[hybrid DFT (HSE06)] GaSnSbO₆ in Pnc2: calculated min. direct gap = 3.32 eV